Simulation summary

At the DFT-r2SCAN level, cubic Ti8ReFe7 [Pm-3m] shows a volume per atom of 13.0 A^3/atom.
At the DFT-r2SCAN level, monoclinic Ti7B3 [C2/m] shows a volume per atom of 13.3 A^3/atom.
At the r2SCAN+rVV10 level, monoclinic Hg2ZnO3 [Cc] shows a volume per atom of 14.6 A^3/atom.
According to DFT-r2SCAN, rhombohedral YPt6In2 [R3m] has a volume per atom of 19.2 A^3/atom.
According to DFT-r2SCAN, monoclinic TbTiTaN4 [P21/c] has a volume per atom of 11.5 A^3/atom.
At the r2SCAN+rVV10 level, CsMn2TlSb2 [P4mm] shows a volume per atom of 30.7 A^3/atom.
At the r2SCAN+rVV10 level, Bi4TeS5 [P21/m] shows a volume per atom of 28.0 A^3/atom.
At the r2SCAN+rVV10 level, tetragonal MgFe3Cu2Al4 [P4/mmm] shows a volume per atom of 12.8 A^3/atom.
At the r2SCAN+U level, CaNiMoO4(O2) [P-1] shows a volume per atom of 11.7 A^3/atom.
At the r2SCAN+rVV10 level, RuO3 [Cmc21] shows a volume per atom of 11.6 A^3/atom.
According to DFT-r2SCAN, monoclinic Co4Ni [P21/m] has a volume per atom of 10.6 A^3/atom.
According to r2SCAN+rVV10, monoclinic BaSnSb2S6 [C2/c] has a volume per atom of 27.0 A^3/atom.
According to DFT-r2SCAN, tetragonal CaRu2Ge2 [I4/mmm] has a volume per atom of 18.1 A^3/atom.
According to r2SCAN+rVV10, GaCl2F [P-1] has a volume per atom of 21.3 A^3/atom.
According to DFT-r2SCAN, orthorhombic Nb3CrMn2AlSi2 [Amm2] has a volume per atom of 15.1 A^3/atom.
At the DFT-r2SCAN level, LaMgTiN3 [Pna21] shows a volume per atom of 14.9 A^3/atom.